{"compound": "TiGeSi", "space_group": "C2/c", "method": "DFT (LDA)", "remark": "doubtful: it includes the strain energy of another functional's geometry", "E_form [eV atom⁻¹]": -0.58}
{"compound": "ReMoS₄", "space_group": "Pm", "method": "MACE-MPA-0 (machine-learned potential)", "remark": "doubtful: it includes the strain energy of another functional's geometry", "E_form [eV atom⁻¹]": -0.60}
{"compound": "rock-salt ScSb", "space_group": "Fm-3m", "system": "(001) surface, 11.8 Å film", "method": "DFT (PBE)", "work function Φ [eV]": 4.28}
{"compound": "Si2CGe", "space_group": "P-4m2", "system": "(100) surface, 5.2 Å film", "method": "DFT (r2SCAN)", "remark": "doubtful", "work function Φ [eV]": 4.80}
{"compound": "Al₂InN₂As", "space_group": "P3m1", "method": "SevenNet-l3i5 (machine-learned potential)", "volume per atom [A^3/atom]": 16.1}
{"compound": "niobium diselenide (NbSe₂)", "space_group": "P6₃/mmc", "system": "neutral vacant selenium site (site 1 of 2), 36-atom cell, Nb-rich", "method": "PBE+D3(BJ)", "E_f [eV]": 0.97}
{"compound": "CdPbS₂ (101̄0) surface", "space_group": "R3̄m", "system": "6.9 Å film", "method": "SCAN", "IP [eV]": 5.73}
{"compound": "Ga₈P₅N₃", "space_group": "I4̄m2", "method": "WC", "remark": "doubtful: it includes the strain energy of another functional's geometry", "E_form [eV atom⁻¹]": -0.22}
{"compound": "CoNiSi4", "space_group": "P4/mmm", "method": "DFT (PBE)", "DOS within ~0.2 eV of E_F [states/eV per atom]": 0.185}
{"compound": "Pb₂Au₄As₃Sb", "space_group": "Cm", "method": "DFT (PBEsol)", "DOS within ~0.4 eV of E_F [states/eV per atom]": 0.385}
{"compound": "lonsdaleite (C)", "space_group": "P63/mmc", "system": "neutral F interstitial, 72-atom cell, from the pure elements", "method": "AM05", "remark": "doubtful: it includes the strain energy of another functional's geometry", "E_f [eV]": 11.61}
{"compound": "VSnS4", "space_group": "P2/m", "system": "sheet, 1 layer", "method": "PBE+D3(BJ)", "energy of cleavage [J/m^2]": 0.44}